Task: estimate the r²SCAN on HSE06 geometries result for N on O's site next to Si on Al's site in θ-Al2O3 in C2/m (charge +1, spin 1/2, on the Al site with 4 O at a mean 1.77 Å and the O site with 3 Al at a mean 1.79 Å, about C1 symmetry, nucleus: Al with 3 O at 1.74 to 1.78 Å and 1 N at 1.86 Å, 1.86 Å from the atom with the most spin) (remark: the isotropic part lacks core polarization).
Answer: ²⁷Al Fermi contact coupling A_iso -31.1 MHz and b(²⁷Al) = (A∥ − A_iso)/2 -0.42 MHz

Task: estimate the r²SCAN+rVV10 result for wurtzite AlN with Mg on 16.7% of the cation sites and Ti on 16.7% of the cation sites ((0001) film at -1% biaxial strain, one quasi-random Al32Mg8Ti8N48 cell, uniform polarization reversal through the layered hexagonal structure) (remark: not checked against measurements).
Answer: ferroelectric switching barrier 327.6 meV per formula unit, E_reversed − E_initial (dopants fixed in place) -1.2 meV per formula unit and spontaneous polarization Ps (half the switched charge along c) 129.8 μC cm⁻²

Q: What does r²SCAN give for F on C's site next to Ti on Si's site in 4H-SiC in P63mc (4H polytype, charge +1, on the C site with 4 Si at 1.88 to 1.90 Å and the Si site with 4 C at 1.88 to 1.89 Å) (remark: such values missed their lab check)?
A: The ΔEB(C 1s) w.r.t. perfect bulk (initial-state approx., 1 atom, 2.3 Å from defect center) is 0.11 eV, the initial-state Si 2p core-level binding-energy shift relative to the perfect crystal, averaged over 2 atoms 2.4 Å from the defect center is 1.57 eV, the ΔEB(Si 2p) w.r.t. perfect bulk (initial-state approx., 1 atom, 2.5 Å from defect center) is -0.23 eV, the initial-state C 1s core-level binding-energy shift relative to the perfect crystal, averaged over 2 atoms 2.7 Å from the defect center is 0.12 eV, the mean C 1s BE shift vs. defect-free bulk in the initial-state approximation (2 atoms 3.1 Å from the defect centre, lower-valued of 2 groups at this distance) is 0.47 eV and the carbon 1s initial-state chemical shift in binding energy, referenced to the perfect lattice and averaged over the 2 atoms in the higher-valued of 2 distinct sets lying 3.1 Å from the centre of the defect is 0.94 eV.

Task: estimate the ωB97X-D3(BJ) result for the gas-phase oxidative addition Ir(hfac)(CO)2 + N2H4 → Ir(hfac)(NH2)2(CO)2 (hfac: hexafluoroacetylacetonate).
Answer: molar reaction entropy ΔrS at T = 298 K and p = 1 bar -160.0 J/(mol K) and ZPE contribution to the enthalpy of reaction -2.7 kJ/mol

Task: estimate the r²SCAN result for an unsupported nanowire of diameter 0.49 nm with its axis along [001], made of Cu-Al compound Cu3Al in Pmmn (stoichiometry Al2Cu5, 7 atoms per cell along the wire, b longer than a) (remark: partly reconstructed from the ideal cut; magnetic here, unlike the bulk, perhaps spuriously).
Answer: mean relative bond-length change Δd/d0 on relaxing the ideal bulk-truncated structure -1.5 % and greatest width of the nanowire between atomic centres 3.6 Å

Q: What does PBEsol give for wz-ZnO with a cation-site Cd concentration of 25% ((0001)-oriented film at 0% epitaxial strain, biaxial, one Zn36Cd12O48 special quasirandom structure, uniform switching through the hexagonal layered (h-BN-type) phase) (remark: not checked against measurements)?
A: The ferroelectric switching barrier is 225.9 meV per formula unit, the E_reversed − E_initial (dopants fixed in place) is 0.7 meV per formula unit and the spontaneous polarization Ps (half the switched charge along c) is 79.6 μC cm⁻².

Q: What does rev-vdW-DF2 give for deposition of solid Ni from gaseous Ni(CO)4 and N2O by Ni(CO)4 + 4 N2O → Ni + 4 CO2 + 4 N2, with all other species gaseous (remark: this method missed its lab check, putting depositions too far uphill)?
A: The ΔE_elec of reaction is -11.03 eV, the Gibbs free energy of reaction at 200 °C and 1 bar partial pressure of each gas is -12.85 eV, the Gibbs free energy of reaction at 300 °C and 1 bar partial pressure of each gas is -13.20 eV and the Gibbs free energy of reaction at 400 °C and 1 bar partial pressure of each gas is -13.56 eV.

Task: estimate the rev-vdW-DF2 result for an ordered monolayer of the carboxylic acid C12H22O2 (R-COOH → RCOO* + H*, R = undec-10-enyl, H* on a surface anion) on clean rutile SnO2(110) (remark: not checked against measurements; sensitive to the slab's thickness; a small difference, which magnifies errors).
Answer: incremental reaction energy per added molecule (2.33 → 3.11 nm⁻², negative if exothermic) -2.5 eV

Q: What does r²SCAN on HSE06 geometries give for the S–N complex (SSi–NSi) in diamond cubic Si (charge 0, spin 1/2, about C3v symmetry, nucleus: Si with 4 Si at 2.35 to 2.36 Å, 3.84 Å from the atom with the most spin, mean of 3 alike) (remark: the cell is far too small for this state; sensitive to the k-mesh; the isotropic part lacks core polarization)?
A: The ²⁹Si Fermi contact term is -12.2 MHz and the axial spin-dipolar term b of the ²⁹Si A-tensor (A∥ = a_iso + 2b) is -0.55 MHz.

Task: estimate the r²SCAN with HSE06 band edges result for Pb on Zn's site in zinc-blende ZnS in F-43m (with the pure elements as reservoirs) (remark: not checked against measurements).
Answer: defect formation energy at mid-gap 2.28 eV and thermodynamically stable charge state at EF = E_VBM + Eg/2 0.00 e

Task: estimate the r²SCAN on HSE06 geometries result for F on O's site next to a vacancy of Mg in MgO in Fm-3m (charge +2, spin 3/2, about C2v symmetry, nucleus: O with 5 Mg at 2.06 to 2.08 Å, 3.01 Å from the atom with the most spin, mean of 2 alike) (remark: HSE06, which gave the structure, may spread the hole too far; in a test radical the isotropic part was over 25% off the all-electron value).
Answer: isotropic ¹⁷O HFCC -9.80 MHz and electron–nuclear dipolar coupling constant T for ¹⁷O (A∥ = A_iso + 2T) -8.44 MHz

Task: estimate the HSE06 ΔSCF on r²SCAN+rVV10 geometries result for a Si atom (in C2H8NSi; bonded to 2 H and N, and to N of the surface) of reacted SiH3(NMe2) (split into C2H8NSi (on N and Si) and H (on Si)) on adsorbate-free β-Si3N4(0001) (coverage = 0.67/nm2) (remark: its lab check passed, but had no case like this; the surface is metastable, as it has a lower form; other products may be lower).
Answer: Si 2p3/2 core ionization energy (relative to the vacuum level of the surface with no adsorbate, calibrated using one experimental peak) 107.48 eV and Si 2p3/2 chemical shift referenced to the substrate's own Si 2p3/2 line 0.67 eV

Q: What does LC-ωPBE-D3(BJ)/SMD//B3LYP-D4 give for the aqueous cleavage of the Si-P bond of SiH2(OH)-PH2 (a cluster model of phosphorus-doped silicon) by water (helped by NH3) (1 M etchant, 3 more waters treated explicitly, associative channel) (remark: this method missed its lab check)?
A: The ΔG‡(25 °C, largest rise from reactants or any earlier minimum) is 49.6 kJ/mol and the log10 k (Eyring, per bond, k in s⁻¹, 25 °C, 1 M etchant) is 4.1.

Task: estimate the r²SCAN+rVV10 result for the band of the symmetric C-H stretch of CH3 bonded to C (the lower in wavenumber of 2 such; one mode per cell) at the reacting site before the step ZnEt* → Zn* + Et* (earlier: ZnEt2 dissociates at its bond to Et) on clean Ir(111) (cell covering 1.0 square nanometres) (remark: such values missed their lab check in r2SCAN+rVV10; noisy force constants).
Answer: harmonic normal-mode frequency 2946 cm^-1, Morse-corrected vibrational frequency 2813 cm^-1 and vibrational wavenumber in the harmonic approximation with hydrogen exchanged for deuterium 2116 cm^-1

Task: estimate the PBEsol result for a random distribution of Ga on the Mo sublattice of Mo in Im-3m (N_defects/N_sites = 3.0/100).
Answer: smallest nearest-neighbour separation between gallium atoms 2.75 Å, d_min(Ga–Mo) 2.70 Å and smallest nearest-neighbour separation between molybdenum atoms 2.64 Å

Q: What does harmonic transition-state theory on optB88-vdW//rev-vdW-DF2 give for the reaction Rh(C2H4)2(Cp)* → Rh(C2H4)2* + (Cp)* on Rh(211) precovered with 11.2 H per nm² (1.78 nm² of surface per periodic cell) (remark: the same calculation in rev-vdW-DF2 missed its lab check on clean surfaces' barriers; no saddle, as the path falls straight to the products; may be too fast, as any rise to the separated fragments isn't counted)?
A: The log10 of the probability of reaction per impinging gas molecule at 300 °C, provided the layer does not block it is 0.0.